rev-vdW-DF2 run on ZrS2Br2 in P-1 finished: hole mass (harmonic mean over directions) = 1.565 m_e